compound  symmetry  theory  result
triclinic Pd4Sb  P-1, No. 2  DFT-r2SCAN  bare plasma frequency ωpl 4.67 eV; vF,rms 5.47 ×10⁵ m/s; ρλ 12.9 ×10⁻¹⁶ Ω m²; plasma frequency along the direction where it is lowest 4.05 eV; ωp,max 5.09 eV; resistivity–mean free path product along the best axis 11.4 ×10⁻¹⁶ Ω m²
ScZrNi4In2  P-6m2  DFT-r2SCAN  bare plasma frequency ωpl 4.16 eV; vF,rms 3.69 ×10⁵ m/s; ρλ 11.2 ×10⁻¹⁶ Ω m²; plasma frequency along the direction where it is lowest 3.76 eV; ωp,max 4.34 eV; resistivity–mean free path product along the best axis 10.1 ×10⁻¹⁶ Ω m²
tetragonal FeRh9Zn2  P4/mmm, No. 123  DFT-r2SCAN  bare plasma frequency ωpl 4.94 eV; vF,rms 3.56 ×10⁵ m/s; ρλ 8.29 ×10⁻¹⁶ Ω m²; plasma frequency along the direction where it is lowest 4.51 eV; ωp,max 5.14 eV; resistivity–mean free path product along the best axis 7.67 ×10⁻¹⁶ Ω m²
rhombohedral BaLa(BO3)2  R-3, No. 148  DFT-r2SCAN  bare plasma frequency ωpl 0.90 eV; vF,rms 0.85 ×10⁵ m/s; ρλ 57.0 ×10⁻¹⁶ Ω m²; plasma frequency along the direction where it is lowest 0.64 eV; ωp,max 1.00 eV; resistivity–mean free path product along the best axis 47.5 ×10⁻¹⁶ Ω m²
Cu2SeCl2  C2/c  DFT-r2SCAN  bare plasma frequency ωpl 2.21 eV; vF,rms 2.66 ×10⁵ m/s; ρλ 28.4 ×10⁻¹⁶ Ω m²; plasma frequency along the direction where it is lowest 1.30 eV; ωp,max 2.60 eV; resistivity–mean free path product along the best axis 21.4 ×10⁻¹⁶ Ω m²
hexagonal CrRh3  P6_3/mmc, No. 194  DFT-r2SCAN  bare plasma frequency ωpl 4.57 eV; vF,rms 3.27 ×10⁵ m/s; ρλ 8.52 ×10⁻¹⁶ Ω m²; plasma frequency along the direction where it is lowest 3.85 eV; ωp,max 4.89 eV; resistivity–mean free path product along the best axis 7.64 ×10⁻¹⁶ Ω m²
orthorhombic Au7GaGe2  Cmmm, No. 65  DFT-r2SCAN  bare plasma frequency ωpl 4.70 eV; vF,rms 7.31 ×10⁵ m/s; ρλ 17.3 ×10⁻¹⁶ Ω m²; plasma frequency along the direction where it is lowest 4.20 eV; ωp,max 5.51 eV; resistivity–mean free path product along the best axis 13.4 ×10⁻¹⁶ Ω m²
Sr2Pt4Si2As  I-4m2  DFT-r2SCAN  bare plasma frequency ωpl 2.86 eV; vF,rms 4.50 ×10⁵ m/s; ρλ 29.6 ×10⁻¹⁶ Ω m²; plasma frequency along the direction where it is lowest 1.92 eV; ωp,max 3.23 eV; resistivity–mean free path product along the best axis 23.0 ×10⁻¹⁶ Ω m²
orthorhombic La3Zn9Ga2  Immm, No. 71  DFT-r2SCAN  bare plasma frequency ωpl 3.39 eV; vF,rms 3.94 ×10⁵ m/s; ρλ 18.5 ×10⁻¹⁶ Ω m²; plasma frequency along the direction where it is lowest 2.81 eV; ωp,max 3.80 eV; resistivity–mean free path product along the best axis 14.7 ×10⁻¹⁶ Ω m²
NbV2Ga  P4/mmm  DFT-r2SCAN  bare plasma frequency ωpl 2.96 eV; vF,rms 3.17 ×10⁵ m/s; ρλ 18.7 ×10⁻¹⁶ Ω m²; plasma frequency along the direction where it is lowest 2.01 eV; ωp,max 3.34 eV; resistivity–mean free path product along the best axis 14.7 ×10⁻¹⁶ Ω m²
L10 PdCd  -  DFT-r2SCAN  bare plasma frequency ωpl 7.17 eV; vF,rms 12.0 ×10⁵ m/s; ρλ 11.8 ×10⁻¹⁶ Ω m²; plasma frequency along the direction where it is lowest 6.32 eV; ωp,max 8.63 eV; resistivity–mean free path product along the best axis 8.55 ×10⁻¹⁶ Ω m²
Zr2Pd2Bi  P4/mbm  DFT-r2SCAN  bare plasma frequency ωpl 3.25 eV; vF,rms 4.26 ×10⁵ m/s; ρλ 21.4 ×10⁻¹⁶ Ω m²; plasma frequency along the direction where it is lowest 2.46 eV; ωp,max 4.42 eV; resistivity–mean free path product along the best axis 11.6 ×10⁻¹⁶ Ω m²
tetragonal ordered MgIn0.5Ga4.5  P4/mmm, No. 123  DFT-r2SCAN  bare plasma frequency ωpl 8.65 eV; vF,rms 12.3 ×10⁵ m/s; ρλ 8.58 ×10⁻¹⁶ Ω m²; plasma frequency along the direction where it is lowest 7.99 eV; ωp,max 8.97 eV; resistivity–mean free path product along the best axis 7.97 ×10⁻¹⁶ Ω m²
Hf2FeGe  P21/m  DFT-r2SCAN  bare plasma frequency ωpl 2.02 eV; vF,rms 2.46 ×10⁵ m/s; ρλ 31.8 ×10⁻¹⁶ Ω m²; plasma frequency along the direction where it is lowest 1.54 eV; ωp,max 2.41 eV; resistivity–mean free path product along the best axis 24.1 ×10⁻¹⁶ Ω m²
CuSc6Se5  C2/m  DFT-r2SCAN  bare plasma frequency ωpl 2.42 eV; vF,rms 4.05 ×10⁵ m/s; ρλ 34.8 ×10⁻¹⁶ Ω m²; plasma frequency along the direction where it is lowest 2.31 eV; ωp,max 2.52 eV; resistivity–mean free path product along the best axis 31.7 ×10⁻¹⁶ Ω m²
cubic MnNiRhZn  F-43m, No. 216  DFT-r2SCAN  bare plasma frequency ωpl 4.56 eV; vF,rms 5.47 ×10⁵ m/s; ρλ 13.3 ×10⁻¹⁶ Ω m²; transport spin polarisation 17 %
hexagonal Hf3Ti3NiSb2  P-62m, No. 189  DFT-r2SCAN  bare plasma frequency ωpl 1.98 eV; vF,rms 2.55 ×10⁵ m/s; ρλ 34.7 ×10⁻¹⁶ Ω m²; plasma frequency along the direction where it is lowest 0.73 eV; ωp,max 3.28 eV; resistivity–mean free path product along the best axis 13.3 ×10⁻¹⁶ Ω m²
TaRuCu2  I4/mmm  DFT-r2SCAN  bare plasma frequency ωpl 4.73 eV; vF,rms 5.25 ×10⁵ m/s; ρλ 13.2 ×10⁻¹⁶ Ω m²; plasma frequency along the direction where it is lowest 3.75 eV; ωp,max 5.15 eV; resistivity–mean free path product along the best axis 10.7 ×10⁻¹⁶ Ω m²
tetragonal MgCo4Si6  I-42m, No. 121  DFT-r2SCAN  bare plasma frequency ωpl 3.05 eV; vF,rms 5.20 ×10⁵ m/s; ρλ 29.5 ×10⁻¹⁶ Ω m²; plasma frequency along the direction where it is lowest 1.79 eV; ωp,max 3.52 eV; resistivity–mean free path product along the best axis 22.5 ×10⁻¹⁶ Ω m²
orthorhombic LaPd5Ga2  Immm, No. 71  DFT-r2SCAN  bare plasma frequency ωpl 4.17 eV; vF,rms 5.14 ×10⁵ m/s; ρλ 15.6 ×10⁻¹⁶ Ω m²; plasma frequency along the direction where it is lowest 3.46 eV; ωp,max 4.92 eV; resistivity–mean free path product along the best axis 12.5 ×10⁻¹⁶ Ω m²
cubic U3Rh3Sb4  I-43d, No. 220  DFT-r2SCAN  bare plasma frequency ωpl 1.24 eV; vF,rms 1.18 ×10⁵ m/s; ρλ 41.8 ×10⁻¹⁶ Ω m²
cubic EuC10  Im-3, No. 204  DFT-r2SCAN  bare plasma frequency ωpl 0.85 eV; vF,rms 2.36 ×10⁵ m/s; ρλ 171 ×10⁻¹⁶ Ω m²; transport spin polarisation 27 %
tetragonal LaZrRh  P4/nmm, No. 129  DFT-r2SCAN  bare plasma frequency ωpl 4.34 eV; vF,rms 4.27 ×10⁵ m/s; ρλ 11.7 ×10⁻¹⁶ Ω m²; plasma frequency along the direction where it is lowest 4.15 eV; ωp,max 4.70 eV; resistivity–mean free path product along the best axis 10.9 ×10⁻¹⁶ Ω m²
tetragonal La5Ni2Sn  I4/mcm, No. 140  DFT-r2SCAN  bare plasma frequency ωpl 2.17 eV; vF,rms 2.39 ×10⁵ m/s; ρλ 27.3 ×10⁻¹⁶ Ω m²; plasma frequency along the direction where it is lowest 1.88 eV; ωp,max 2.29 eV; resistivity–mean free path product along the best axis 24.9 ×10⁻¹⁶ Ω m²
orthorhombic Hf4Ni3Ir  Pmm2, No. 25  DFT-r2SCAN  bare plasma frequency ωpl 3.41 eV; vF,rms 3.42 ×10⁵ m/s; ρλ 15.6 ×10⁻¹⁶ Ω m²; plasma frequency along the direction where it is lowest 3.27 eV; ωp,max 3.55 eV; resistivity–mean free path product along the best axis 15.1 ×10⁻¹⁶ Ω m²
monoclinic Sr2PdZn2  C2/m, No. 12  DFT-r2SCAN  bare plasma frequency ωpl 3.38 eV; vF,rms 4.49 ×10⁵ m/s; ρλ 21.4 ×10⁻¹⁶ Ω m²; plasma frequency along the direction where it is lowest 2.84 eV; ωp,max 3.91 eV; resistivity–mean free path product along the best axis 16.4 ×10⁻¹⁶ Ω m²
La2Cu4Ga3Al  P-4m2  DFT-r2SCAN  bare plasma frequency ωpl 4.73 eV; vF,rms 5.18 ×10⁵ m/s; ρλ 12.4 ×10⁻¹⁶ Ω m²; plasma frequency along the direction where it is lowest 3.99 eV; ωp,max 5.06 eV; resistivity–mean free path product along the best axis 10.7 ×10⁻¹⁶ Ω m²
MgRu2Sn2  P4/mbm  DFT-r2SCAN  bare plasma frequency ωpl 3.79 eV; vF,rms 5.24 ×10⁵ m/s; ρλ 18.5 ×10⁻¹⁶ Ω m²; plasma frequency along the direction where it is lowest 3.51 eV; ωp,max 4.31 eV; resistivity–mean free path product along the best axis 14.1 ×10⁻¹⁶ Ω m²
monoclinic CaSc5Se6  C2/m, No. 12  DFT-r2SCAN  bare plasma frequency ωpl 3.94 eV; vF,rms 4.97 ×10⁵ m/s; ρλ 16.8 ×10⁻¹⁶ Ω m²; plasma frequency along the direction where it is lowest 3.30 eV; ωp,max 4.45 eV; resistivity–mean free path product along the best axis 13.4 ×10⁻¹⁶ Ω m²
rhombohedral Sr3YSn6  R-3c, No. 167  DFT-r2SCAN  bare plasma frequency ωpl 2.06 eV; vF,rms 3.05 ×10⁵ m/s; ρλ 39.1 ×10⁻¹⁶ Ω m²; plasma frequency along the direction where it is lowest 1.72 eV; ωp,max 2.20 eV; resistivity–mean free path product along the best axis 35.8 ×10⁻¹⁶ Ω m²
rhombohedral Sc8Ge3PSe4  R-3m, No. 166  DFT-r2SCAN  bare plasma frequency ωpl 2.93 eV; vF,rms 6.02 ×10⁵ m/s; ρλ 35.1 ×10⁻¹⁶ Ω m²; plasma frequency along the direction where it is lowest 2.85 eV; ωp,max 2.97 eV; resistivity–mean free path product along the best axis 34.1 ×10⁻¹⁶ Ω m²
cubic RhPdCuSn  F-43m, No. 216  DFT-r2SCAN  bare plasma frequency ωpl 5.92 eV; vF,rms 5.79 ×10⁵ m/s; ρλ 9.60 ×10⁻¹⁶ Ω m²